Relaxed structures from a DFT study of Na on C's site in C (Fd-3m)

They can include metastable forms and reference structures, such as a clean host or a free molecule. Learned potentials proposed many of the starting structures, and made any amorphous part.

A periodic cell (C215Na, charge +1), relaxed in HSE06:
216
Lattice="0 0 10.6793 0 -10.6793 0 10.6793 0 0" pbc="T T T"
C 0.442 -10.237 0.443
C 4.007 -10.237 0.447
C 7.564 -10.236 0.445
C 2.225 -8.457 0.445
C 5.788 -8.457 0.448
C 9.341 -8.457 0.443
C 0.443 -6.674 0.445
C 4.007 -6.674 0.445
C 7.564 -6.674 0.445
C 2.225 -4.892 0.445
C 5.788 -4.892 0.443
C 9.341 -4.892 0.448
C 0.442 -3.112 0.448
C 4.007 -3.112 0.443
C 7.564 -3.113 0.445
C 2.225 -1.335 0.445
C 5.786 -1.335 0.445
C 9.343 -1.335 0.445
C 3.115 -9.347 1.333
C 6.674 -9.346 1.335
C 10.229 -9.349 1.328
C 1.333 -7.567 1.33
C 4.898 -7.565 1.333
C 8.447 -7.566 1.328
C 3.117 -5.782 1.33
C 6.682 -5.783 1.328
C 10.231 -5.784 1.333
C 1.334 -4.002 1.333
C 4.9 -4 1.328
C 8.455 -4.003 1.336
C 3.116 -2.218 1.329
C 6.676 -2.223 1.334
C 10.233 -2.225 1.336
C 1.334 -0.452 1.328
C 4.896 -0.445 1.336
C 8.453 -0.446 1.334
C 2.225 -10.249 2.21
C 5.784 -10.234 2.225
C 9.342 -10.237 2.222
C 0.437 -8.461 2.209
C 4.005 -8.455 2.224
C 7.562 -8.457 2.222
C 2.225 -6.675 2.218
C 5.8 -6.674 2.209
C 9.329 -6.675 2.209
C 0.444 -4.894 2.224
C 4.012 -4.888 2.209
C 7.567 -4.892 2.222
C 2.225 -3.1 2.21
C 5.787 -3.112 2.222
C 9.344 -3.115 2.225
C 0.443 -1.337 2.222
C 4.007 -1.332 2.222
C 7.564 -1.335 2.224
C 1.329 -9.377 3.081
C 4.894 -9.343 3.116
C 8.447 -9.349 3.11
C 3.111 -7.56 3.106
C 6.677 -7.565 3.112
C 10.199 -7.57 3.08
C 1.338 -5.789 3.106
C 4.93 -5.779 3.08
C 8.452 -5.784 3.112
C 3.121 -3.972 3.081
C 6.682 -4 3.11
C 10.235 -4.006 3.116
C 1.335 -2.223 3.112
C 4.899 -2.218 3.11
C 8.455 -2.225 3.114
C 10.23 -0.452 3.11
C 3.115 -0.447 3.112
C 6.674 -0.445 3.114
C 0.438 -10.249 3.998
C 4.005 -10.234 4.005
C 7.562 -10.237 4.002
C 2.215 -8.481 3.977
C 5.786 -8.455 4.004
C 9.329 -8.461 3.997
C 0.415 -6.685 3.975
C 4.035 -6.664 3.975
C 7.564 -6.674 4.003
C 2.235 -4.868 3.977
C 5.8 -4.888 3.997
C 9.343 -4.894 4.004
C 0.445 -3.115 4.005
C 4.012 -3.1 3.998
C 7.567 -3.112 4.002
C 2.225 -1.335 4.003
C 5.787 -1.332 4.003
C 9.342 -1.337 4.003
C 1.116 -7.779 4.676
C 3.334 -5.57 4.676
C 3.11 -9.35 4.9
C 10.2 -9.377 4.889
C 6.677 -9.347 4.894
C 4.903 -7.56 4.898
C 8.449 -7.567 4.893
C 6.679 -5.782 4.893
C 10.226 -5.789 4.898
C 1.34 -3.999 4.9
C 4.929 -3.972 4.889
C 8.452 -4.002 4.894
C 3.117 -2.221 4.893
C 6.681 -2.218 4.894
C 10.232 -2.223 4.895
C 8.448 -0.452 4.894
C 1.333 -0.449 4.893
C 4.897 -0.447 4.895
C 2.225 -10.239 5.785
C 5.799 -10.249 5.785
C 9.329 -10.249 5.785
C 0.417 -8.481 5.775
C 4.033 -8.48 5.795
C 7.564 -8.457 5.785
Na 2.225 -6.675 5.784
C 5.791 -6.674 5.785
C 9.338 -6.675 5.785
C 0.417 -4.869 5.795
C 4.033 -4.868 5.775
C 7.564 -4.892 5.785
C 2.225 -3.109 5.785
C 5.799 -3.1 5.785
C 9.33 -3.1 5.785
C 0.443 -1.335 5.785
C 4.007 -1.335 5.785
C 7.564 -1.335 5.785
C 1.339 -9.35 6.67
C 4.928 -9.377 6.681
C 8.452 -9.347 6.675
C 6.679 -7.567 6.677
C 10.226 -7.56 6.671
C 4.903 -5.789 6.671
C 8.449 -5.782 6.677
C 3.11 -3.999 6.67
C 6.677 -4.002 6.675
C 10.201 -3.972 6.681
C 1.333 -2.221 6.677
C 4.897 -2.223 6.675
C 8.448 -2.218 6.676
C 6.681 -0.452 6.676
C 3.117 -0.449 6.677
C 10.232 -0.447 6.675
C 3.334 -7.778 6.894
C 1.116 -5.571 6.894
C 0.445 -10.234 7.565
C 4.012 -10.249 7.572
C 7.567 -10.237 7.567
C 2.235 -8.48 7.593
C 5.8 -8.461 7.572
C 9.343 -8.455 7.565
C 0.415 -6.664 7.595
C 4.035 -6.685 7.595
C 7.564 -6.674 7.567
C 2.215 -4.868 7.593
C 5.786 -4.894 7.565
C 9.329 -4.888 7.572
C 0.438 -3.1 7.572
C 4.005 -3.115 7.565
C 7.562 -3.112 7.567
C 2.225 -1.335 7.567
C 5.787 -1.337 7.567
C 9.342 -1.332 7.567
C 3.12 -9.377 8.488
C 6.682 -9.349 8.46
C 10.235 -9.343 8.454
C 1.338 -7.56 8.463
C 4.93 -7.57 8.49
C 8.452 -7.565 8.458
C 3.111 -5.789 8.463
C 6.677 -5.784 8.458
C 10.199 -5.779 8.49
C 1.329 -3.972 8.488
C 4.894 -4.006 8.454
C 8.447 -4 8.46
C 3.115 -2.223 8.457
C 6.674 -2.225 8.456
C 10.23 -2.218 8.459
C 4.899 -0.452 8.459
C 1.335 -0.447 8.457
C 8.455 -0.445 8.456
C 5.787 -10.237 9.347
C 9.344 -10.234 9.344
C 0.444 -8.455 9.346
C 7.567 -8.457 9.348
C 4.005 -4.894 9.346
C 7.562 -4.892 9.348
C 5.784 -3.115 9.344
C 9.342 -3.112 9.347
C 0.443 -1.332 9.347
C 4.007 -1.337 9.347
C 7.564 -1.335 9.346
C 2.225 -10.249 9.359
C 4.012 -8.461 9.36
C 2.225 -6.674 9.351
C 5.8 -6.675 9.36
C 9.329 -6.674 9.36
C 0.437 -4.888 9.36
C 2.225 -3.1 9.359
C 1.334 -9.347 10.237
C 4.9 -9.349 10.242
C 8.455 -9.346 10.234
C 3.117 -7.567 10.239
C 6.682 -7.566 10.242
C 10.231 -7.565 10.237
C 1.333 -5.782 10.239
C 4.898 -5.784 10.237
C 8.447 -5.783 10.242
C 3.115 -4.002 10.237
C 6.674 -4.003 10.234
C 10.229 -4 10.242
C 1.334 -2.218 10.241
C 4.896 -2.225 10.234
C 8.453 -2.223 10.236
C 3.116 -0.452 10.241
C 6.676 -0.446 10.236
C 10.233 -0.445 10.234

A periodic cell (C215Na, charge +1, net moment 2 μB), relaxed in HSE06:
216
Lattice="0 0 10.6793 0 -10.6793 0 10.6793 0 0" pbc="T T T"
C 0.438 -10.243 0.429
C 4.005 -10.235 0.443
C 7.562 -10.237 0.441
C 2.226 -8.455 0.438
C 5.801 -8.454 0.428
C 9.33 -8.455 0.429
C 0.446 -6.675 0.444
C 4.013 -6.668 0.429
C 7.568 -6.672 0.441
C 2.226 -4.88 0.429
C 5.788 -4.892 0.441
C 9.345 -4.895 0.444
C 0.443 -3.118 0.441
C 4.008 -3.113 0.441
C 7.565 -3.115 0.443
C 2.225 -1.351 0.428
C 5.785 -1.335 0.444
C 9.342 -1.338 0.441
C 10.201 -9.351 1.301
C 3.111 -9.341 1.327
C 6.678 -9.345 1.33
C 1.34 -7.57 1.327
C 4.931 -7.56 1.299
C 8.453 -7.565 1.331
C 3.121 -5.752 1.301
C 6.683 -5.78 1.329
C 10.236 -5.786 1.335
C 1.335 -4.003 1.331
C 4.9 -3.998 1.329
C 8.455 -4.006 1.332
C 3.115 -2.228 1.33
C 6.674 -2.225 1.332
C 10.23 -2.233 1.329
C 1.33 -0.481 1.299
C 8.447 -0.45 1.329
C 4.894 -0.444 1.334
C 2.214 -10.266 2.194
C 5.786 -10.235 2.223
C 9.329 -10.243 2.217
C 0.418 -8.466 2.196
C 7.565 -8.455 2.222
C 4.037 -8.444 2.194
C 5.802 -6.667 2.216
C 9.345 -6.675 2.224
C 2.237 -6.647 2.196
C 0.446 -4.895 2.224
C 4.013 -4.88 2.217
C 7.568 -4.892 2.221
C 2.225 -3.116 2.222
C 5.788 -3.112 2.221
C 9.342 -3.118 2.221
C 0.438 -1.352 2.216
C 4.005 -1.336 2.223
C 7.562 -1.338 2.221
C 1.116 -9.572 2.895
C 3.342 -7.346 2.895
C 4.904 -9.34 3.116
C 8.45 -9.347 3.112
C 6.68 -7.562 3.111
C 10.228 -7.57 3.119
C 1.34 -5.778 3.119
C 4.931 -5.75 3.109
C 8.453 -5.782 3.114
C 3.118 -4.001 3.112
C 6.682 -3.998 3.113
C 10.232 -4.003 3.114
C 1.333 -2.231 3.111
C 4.898 -2.227 3.113
C 8.448 -2.232 3.113
C 3.11 -0.454 3.116
C 10.2 -0.481 3.109
C 6.677 -0.448 3.113
C 0.415 -10.266 3.993
C 4.029 -10.258 4.011
C 7.565 -10.237 4.004
C 5.791 -8.454 4.003
C 9.339 -8.455 4.004
Na 2.206 -8.435 3.984
C 7.565 -6.673 4.004
C 0.418 -6.647 4.015
C 4.037 -6.645 3.993
C 2.226 -4.889 4.004
C 5.801 -4.879 4.003
C 9.33 -4.88 4.004
C 0.443 -3.116 4.004
C 4.007 -3.115 4.004
C 7.564 -3.115 4.004
C 9.329 -1.351 4.003
C 2.225 -1.342 4.003
C 5.798 -1.348 4.003
C 6.679 -9.346 4.895
C 10.227 -9.341 4.89
C 4.904 -7.567 4.889
C 8.45 -7.563 4.896
C 3.111 -5.778 4.89
C 6.678 -5.781 4.894
C 10.201 -5.752 4.9
C 1.333 -4.001 4.896
C 4.898 -4.002 4.894
C 8.448 -3.998 4.895
C 3.117 -2.23 4.895
C 6.68 -2.231 4.895
C 10.231 -2.228 4.894
C 1.338 -0.454 4.889
C 4.926 -0.476 4.9
C 8.452 -0.448 4.894
C 3.321 -9.551 5.1
C 1.116 -7.346 5.121
C 2.233 -10.258 5.807
C 5.798 -10.241 5.79
C 9.344 -10.235 5.784
C 4.029 -8.462 5.807
C 7.565 -8.455 5.786
C 0.415 -8.444 5.815
C 5.786 -6.674 5.784
C 9.329 -6.668 5.792
C 2.214 -6.645 5.815
C 0.438 -4.88 5.792
C 4.005 -4.894 5.784
C 7.562 -4.892 5.786
C 2.225 -3.115 5.786
C 5.787 -3.117 5.786
C 9.342 -3.113 5.786
C 0.444 -1.336 5.784
C 4.011 -1.349 5.79
C 7.566 -1.338 5.786
C 4.926 -9.351 6.705
C 1.338 -9.34 6.682
C 8.452 -9.345 6.677
C 3.11 -7.567 6.682
C 6.677 -7.564 6.676
C 10.2 -7.56 6.71
C 1.33 -5.75 6.71
C 4.894 -5.785 6.673
C 8.447 -5.78 6.679
C 3.115 -4.002 6.677
C 6.674 -4.005 6.675
C 10.23 -3.998 6.679
C 1.334 -2.227 6.676
C 4.899 -2.231 6.678
C 8.455 -2.224 6.675
C 3.121 -0.476 6.705
C 6.681 -0.45 6.678
C 10.235 -0.444 6.673
C 0.444 -10.235 7.565
C 4.011 -10.241 7.577
C 7.566 -10.237 7.566
C 2.225 -8.454 7.57
C 5.798 -8.454 7.577
C 9.329 -8.454 7.58
C 0.438 -6.667 7.58
C 4.005 -6.674 7.565
C 7.562 -6.672 7.567
C 2.225 -4.879 7.58
C 5.785 -4.895 7.563
C 9.342 -4.892 7.567
C 0.443 -3.112 7.567
C 4.007 -3.117 7.566
C 7.565 -3.115 7.565
C 2.225 -1.348 7.577
C 5.787 -1.337 7.566
C 9.344 -1.335 7.563
C 3.117 -9.346 8.458
C 6.681 -9.346 8.459
C 10.231 -9.345 8.456
C 1.333 -7.562 8.459
C 4.898 -7.564 8.455
C 8.448 -7.564 8.461
C 3.115 -5.781 8.456
C 6.674 -5.783 8.453
C 10.23 -5.78 8.461
C 1.334 -3.998 8.461
C 4.896 -4.005 8.453
C 8.453 -4.004 8.455
C 3.116 -2.231 8.459
C 6.676 -2.226 8.454
C 10.233 -2.225 8.453
C 1.334 -0.448 8.455
C 4.899 -0.45 8.46
C 8.455 -0.447 8.453
C 2.225 -10.237 9.343
C 5.787 -10.237 9.345
C 9.342 -10.237 9.341
C 0.443 -8.455 9.344
C 4.007 -8.455 9.343
C 7.564 -8.455 9.343
C 2.225 -6.673 9.344
C 5.788 -6.672 9.341
C 9.342 -6.672 9.346
C 0.443 -4.892 9.346
C 4.008 -4.892 9.341
C 7.565 -4.894 9.343
C 2.225 -3.115 9.343
C 5.786 -3.115 9.343
C 9.343 -3.115 9.343
C 0.443 -1.338 9.341
C 4.007 -1.338 9.345
C 7.565 -1.336 9.343
C 1.333 -9.347 10.229
C 4.898 -9.345 10.231
C 8.448 -9.346 10.226
C 3.118 -7.563 10.229
C 6.682 -7.564 10.226
C 10.232 -7.565 10.232
C 1.335 -5.782 10.232
C 4.9 -5.78 10.226
C 8.455 -5.783 10.234
C 3.116 -3.998 10.226
C 6.676 -4.004 10.232
C 10.233 -4.006 10.234
C 1.334 -2.232 10.226
C 4.896 -2.224 10.233
C 8.453 -2.226 10.232
C 10.23 -0.45 10.226
C 3.115 -0.448 10.231
C 6.674 -0.447 10.233

A periodic cell (C215Na, net moment 1 μB), relaxed in HSE06:
216
Lattice="0 0 10.6793 0 -10.6793 0 10.6793 0 0" pbc="T T T"
C 0.441 -10.238 0.443
C 4.006 -10.236 0.448
C 7.563 -10.235 0.445
C 2.223 -8.456 0.446
C 5.786 -8.457 0.447
C 9.341 -8.457 0.443
C 0.442 -6.675 0.444
C 4.006 -6.674 0.444
C 7.565 -6.675 0.443
C 2.224 -4.893 0.443
C 5.788 -4.892 0.44
C 9.343 -4.893 0.445
C 0.442 -3.114 0.445
C 4.006 -3.111 0.44
C 7.565 -3.114 0.444
C 2.224 -1.335 0.444
C 5.785 -1.334 0.444
C 9.343 -1.336 0.444
C 3.113 -9.346 1.334
C 6.673 -9.345 1.336
C 10.229 -9.349 1.329
C 1.331 -7.566 1.331
C 4.897 -7.564 1.333
C 8.446 -7.565 1.328
C 3.116 -5.781 1.329
C 6.683 -5.783 1.325
C 10.231 -5.785 1.332
C 1.334 -4.002 1.331
C 4.9 -3.998 1.325
C 8.456 -4.004 1.334
C 3.115 -2.215 1.325
C 6.676 -2.223 1.333
C 10.233 -2.226 1.334
C 1.333 -0.452 1.328
C 4.895 -0.443 1.335
C 8.453 -0.446 1.334
C 2.222 -10.248 2.211
C 5.783 -10.233 2.226
C 9.341 -10.237 2.223
C 0.436 -8.46 2.212
C 4.002 -8.452 2.226
C 7.561 -8.457 2.223
C 2.223 -6.673 2.22
C 5.803 -6.673 2.205
C 9.328 -6.676 2.209
C 0.445 -4.895 2.225
C 4.013 -4.884 2.204
C 7.568 -4.892 2.22
C 2.225 -3.095 2.205
C 5.788 -3.11 2.221
C 9.345 -3.115 2.224
C 0.442 -1.337 2.222
C 4.006 -1.33 2.221
C 7.564 -1.334 2.224
C 1.33 -9.375 3.085
C 4.891 -9.342 3.117
C 8.447 -9.348 3.111
C 3.107 -7.557 3.111
C 6.676 -7.564 3.112
C 10.2 -7.565 3.083
C 1.338 -5.789 3.11
C 4.935 -5.778 3.074
C 8.452 -5.784 3.111
C 3.118 -3.963 3.073
C 6.684 -3.998 3.108
C 10.235 -4.006 3.116
C 1.334 -2.222 3.111
C 4.9 -2.215 3.109
C 8.455 -2.225 3.113
C 10.229 -0.451 3.111
C 3.113 -0.445 3.112
C 6.673 -0.443 3.114
C 0.436 -10.248 4
C 4.002 -10.232 4.007
C 7.561 -10.236 4.003
C 2.201 -8.48 3.983
C 5.782 -8.452 4.006
C 9.329 -8.462 3.999
C 0.411 -6.69 3.981
C 4.042 -6.652 3.966
C 7.564 -6.674 4.003
C 2.237 -4.854 3.968
C 5.804 -4.884 3.995
C 9.344 -4.896 4.005
C 0.445 -3.115 4.005
C 4.013 -3.094 3.995
C 7.568 -3.111 4.002
C 2.224 -1.334 4.003
C 5.787 -1.33 4.002
C 9.341 -1.337 4.003
C 3.374 -5.511 4.635
C 1.112 -7.77 4.703
C 10.198 -9.379 4.896
C 3.107 -9.348 4.902
C 6.675 -9.346 4.895
C 4.898 -7.557 4.901
C 8.45 -7.566 4.894
C 6.68 -5.781 4.892
C 10.228 -5.788 4.898
C 1.338 -4.001 4.899
C 4.935 -3.963 4.891
C 8.453 -4.002 4.894
C 3.116 -2.219 4.892
C 6.683 -2.215 4.894
C 10.231 -2.224 4.895
C 8.446 -0.452 4.895
C 1.331 -0.449 4.894
C 4.896 -0.445 4.895
Na 2.361 -6.69 5.648
C 9.326 -10.252 5.785
C 2.221 -10.238 5.787
C 5.798 -10.248 5.787
C 0.409 -8.485 5.776
C 4.026 -8.48 5.807
C 7.563 -8.456 5.785
C 5.789 -6.673 5.785
C 9.34 -6.676 5.785
C 0.427 -4.882 5.803
C 4.041 -4.854 5.771
C 7.566 -4.893 5.785
C 2.225 -3.112 5.784
C 5.804 -3.095 5.784
C 9.332 -3.104 5.786
C 0.442 -1.337 5.785
C 4.006 -1.334 5.785
C 7.565 -1.335 5.785
C 1.334 -9.35 6.674
C 4.923 -9.375 6.678
C 8.45 -9.349 6.676
C 6.677 -7.566 6.677
C 10.227 -7.564 6.675
C 4.898 -5.789 6.67
C 8.452 -5.784 6.676
C 3.109 -4.001 6.671
C 6.677 -4.002 6.675
C 10.21 -3.983 6.672
C 1.333 -2.224 6.676
C 4.897 -2.222 6.675
C 8.449 -2.22 6.674
C 6.68 -0.452 6.675
C 3.115 -0.449 6.677
C 10.23 -0.449 6.676
C 1.183 -5.65 6.826
C 3.306 -7.77 6.896
C 0.443 -10.236 7.565
C 4.008 -10.248 7.573
C 7.565 -10.238 7.567
C 2.233 -8.485 7.6
C 5.796 -8.46 7.572
C 9.342 -8.455 7.565
C 0.423 -6.661 7.586
C 4.028 -6.69 7.597
C 7.564 -6.675 7.566
C 2.205 -4.882 7.582
C 5.784 -4.895 7.564
C 9.336 -4.892 7.569
C 0.44 -3.109 7.568
C 4.003 -3.115 7.563
C 7.564 -3.114 7.566
C 2.223 -1.337 7.566
C 5.786 -1.337 7.567
C 9.342 -1.336 7.567
C 3.112 -9.379 8.49
C 6.679 -9.349 8.459
C 10.233 -9.345 8.455
C 1.333 -7.564 8.461
C 4.925 -7.565 8.488
C 8.451 -7.566 8.458
C 3.11 -5.788 8.46
C 6.676 -5.785 8.457
C 10.207 -5.789 8.48
C 1.336 -3.983 8.478
C 4.892 -4.006 8.453
C 8.451 -4.003 8.456
C 3.114 -2.224 8.457
C 6.674 -2.226 8.455
C 10.231 -2.223 8.456
C 4.897 -0.451 8.459
C 1.333 -0.449 8.458
C 8.454 -0.446 8.456
C 5.785 -10.237 9.347
C 9.343 -10.235 9.344
C 0.443 -8.455 9.346
C 7.565 -8.457 9.347
C 2.223 -6.676 9.348
C 4.003 -4.896 9.344
C 7.563 -4.893 9.345
C 5.784 -3.115 9.343
C 9.343 -3.115 9.345
C 0.442 -1.336 9.346
C 4.006 -1.337 9.346
C 7.564 -1.336 9.345
C 2.224 -10.252 9.362
C 4.009 -8.462 9.359
C 5.8 -6.676 9.36
C 9.33 -6.674 9.358
C 0.44 -4.892 9.352
C 2.222 -3.104 9.356
C 1.332 -9.349 10.238
C 4.897 -9.348 10.241
C 8.454 -9.346 10.234
C 3.115 -7.566 10.238
C 6.681 -7.565 10.241
C 10.23 -7.566 10.237
C 1.332 -5.784 10.236
C 4.897 -5.784 10.236
C 8.449 -5.785 10.239
C 3.114 -4.002 10.235
C 6.675 -4.004 10.232
C 10.232 -4.003 10.237
C 1.334 -2.22 10.239
C 4.895 -2.225 10.232
C 8.454 -2.225 10.234
C 3.114 -0.452 10.242
C 6.675 -0.446 10.235
C 10.232 -0.446 10.233

A periodic cell (C215Na, charge -1, net moment 2 μB), relaxed in HSE06:
216
Lattice="0 0 10.6793 0 -10.6793 0 10.6793 0 0" pbc="T T T"
C 0.441 -10.242 0.427
C 4.006 -10.232 0.444
C 7.563 -10.236 0.442
C 2.228 -8.455 0.441
C 5.802 -8.451 0.428
C 9.329 -8.456 0.427
C 0.449 -6.676 0.444
C 4.011 -6.669 0.433
C 7.567 -6.673 0.442
C 2.231 -4.876 0.425
C 5.787 -4.894 0.443
C 9.347 -4.896 0.445
C 0.445 -3.117 0.441
C 4.009 -3.113 0.441
C 7.565 -3.115 0.443
C 2.227 -1.354 0.425
C 5.785 -1.334 0.445
C 9.343 -1.337 0.441
C 3.117 -9.339 1.331
C 6.676 -9.344 1.331
C 10.202 -9.346 1.298
C 1.345 -7.565 1.33
C 4.923 -7.57 1.305
C 8.454 -7.565 1.332
C 3.111 -5.752 1.301
C 6.679 -5.783 1.332
C 10.239 -5.786 1.335
C 1.338 -4.003 1.33
C 4.899 -4.001 1.331
C 8.456 -4.006 1.333
C 3.118 -2.228 1.331
C 6.675 -2.224 1.333
C 10.232 -2.232 1.329
C 1.338 -0.482 1.297
C 4.895 -0.443 1.336
C 8.449 -0.449 1.329
C 2.218 -10.269 2.189
C 5.782 -10.231 2.227
C 9.331 -10.242 2.216
C 0.419 -8.472 2.188
C 7.564 -8.454 2.223
C 4.025 -8.426 2.204
C 5.794 -6.67 2.219
C 9.348 -6.676 2.225
C 2.261 -6.647 2.196
C 0.449 -4.895 2.225
C 4.011 -4.884 2.218
C 7.567 -4.893 2.222
C 2.227 -3.116 2.222
C 5.788 -3.113 2.222
C 9.343 -3.117 2.221
C 0.441 -1.352 2.216
C 4.006 -1.335 2.226
C 7.563 -1.337 2.222
C 1.11 -9.588 2.87
C 3.279 -7.395 2.944
C 4.891 -9.339 3.119
C 8.451 -9.346 3.112
C 6.676 -7.564 3.113
C 10.234 -7.57 3.119
C 1.345 -5.781 3.114
C 4.923 -5.756 3.119
C 8.454 -5.783 3.114
C 3.119 -4.002 3.112
C 6.684 -3.998 3.114
C 10.233 -4.003 3.113
C 1.336 -2.229 3.112
C 4.9 -2.227 3.114
C 8.448 -2.232 3.113
C 10.202 -0.481 3.112
C 3.116 -0.448 3.119
C 6.676 -0.448 3.114
C 0.419 -10.27 3.986
C 4.025 -10.254 4.032
C 7.564 -10.235 4.004
Na 2.067 -8.455 4.004
C 5.782 -8.455 4.004
C 9.342 -8.455 4.004
C 4.025 -6.655 3.976
C 7.564 -6.674 4.003
C 0.42 -6.639 4.021
C 2.228 -4.892 4.004
C 5.802 -4.879 4
C 9.329 -4.878 4.005
C 0.445 -3.115 4.004
C 4.008 -3.115 4.004
C 7.566 -3.115 4.004
C 5.802 -1.351 4.007
C 9.329 -1.352 4.003
C 2.228 -1.338 4.003
C 6.676 -9.346 4.895
C 10.234 -9.339 4.888
C 4.891 -7.57 4.888
C 8.451 -7.563 4.895
C 3.117 -5.782 4.888
C 6.676 -5.782 4.893
C 10.202 -5.749 4.895
C 1.336 -4.001 4.895
C 4.9 -4.003 4.893
C 8.448 -3.998 4.894
C 3.119 -2.228 4.895
C 6.684 -2.232 4.893
C 10.233 -2.227 4.894
C 4.923 -0.474 4.888
C 1.344 -0.449 4.893
C 8.454 -0.447 4.893
C 3.279 -9.515 5.064
C 1.11 -7.321 5.137
C 2.261 -10.262 5.811
C 5.794 -10.239 5.788
C 9.348 -10.233 5.782
C 4.025 -8.482 5.803
C 7.564 -8.455 5.784
C 0.419 -8.437 5.819
C 5.782 -6.678 5.78
C 9.331 -6.667 5.791
C 2.218 -6.64 5.818
C 0.441 -4.878 5.791
C 4.006 -4.895 5.781
C 7.563 -4.893 5.785
C 2.227 -3.114 5.785
C 5.788 -3.116 5.785
C 9.343 -3.112 5.786
C 0.449 -1.335 5.782
C 4.011 -1.345 5.789
C 7.567 -1.336 5.785
C 1.344 -9.344 6.678
C 4.923 -9.339 6.702
C 8.454 -9.344 6.676
C 3.117 -7.57 6.676
C 6.676 -7.565 6.676
C 10.202 -7.563 6.709
C 4.895 -5.787 6.671
C 8.449 -5.78 6.678
C 1.338 -5.748 6.71
C 3.118 -4.002 6.676
C 6.675 -4.005 6.674
C 10.232 -3.998 6.678
C 1.338 -2.227 6.677
C 4.899 -2.229 6.676
C 8.456 -2.224 6.674
C 3.111 -0.478 6.706
C 6.679 -0.447 6.675
C 10.239 -0.444 6.672
C 0.449 -10.233 7.563
C 4.011 -10.24 7.574
C 7.567 -10.236 7.565
C 2.228 -8.454 7.566
C 5.802 -8.458 7.579
C 9.329 -8.453 7.58
C 0.441 -6.667 7.58
C 4.006 -6.677 7.563
C 7.563 -6.673 7.565
C 2.227 -4.876 7.582
C 5.785 -4.896 7.562
C 9.343 -4.892 7.566
C 0.445 -3.112 7.566
C 4.009 -3.116 7.566
C 7.565 -3.115 7.564
C 2.231 -1.353 7.582
C 5.787 -1.336 7.564
C 9.347 -1.334 7.562
C 3.119 -9.346 8.456
C 6.684 -9.344 8.46
C 10.233 -9.345 8.456
C 1.336 -7.563 8.458
C 4.9 -7.565 8.456
C 8.448 -7.564 8.461
C 3.118 -5.782 8.456
C 6.675 -5.784 8.453
C 10.232 -5.78 8.46
C 1.337 -3.997 8.461
C 4.897 -4.006 8.452
C 8.455 -4.004 8.454
C 3.116 -2.233 8.461
C 6.676 -2.225 8.454
C 10.235 -2.224 8.452
C 1.338 -0.449 8.455
C 4.899 -0.447 8.457
C 8.456 -0.446 8.452
C 2.227 -10.236 9.342
C 5.788 -10.236 9.345
C 9.343 -10.237 9.341
C 0.445 -8.455 9.343
C 4.008 -8.455 9.343
C 7.566 -8.455 9.343
C 2.227 -6.673 9.344
C 5.788 -6.673 9.342
C 9.343 -6.672 9.346
C 0.445 -4.892 9.346
C 4.009 -4.892 9.342
C 7.565 -4.894 9.344
C 2.228 -3.115 9.343
C 5.787 -3.115 9.343
C 9.345 -3.115 9.343
C 0.445 -1.338 9.341
C 4.009 -1.337 9.345
C 7.565 -1.336 9.343
C 1.336 -9.346 10.229
C 4.9 -9.344 10.231
C 8.448 -9.345 10.226
C 3.119 -7.563 10.23
C 6.684 -7.565 10.226
C 10.233 -7.564 10.231
C 1.338 -5.781 10.231
C 4.899 -5.782 10.229
C 8.456 -5.784 10.235
C 3.116 -3.997 10.225
C 6.676 -4.005 10.233
C 10.235 -4.006 10.234
C 1.337 -2.233 10.225
C 4.897 -2.224 10.234
C 8.455 -2.226 10.232
C 3.118 -0.448 10.23
C 6.675 -0.446 10.234
C 10.232 -0.45 10.226
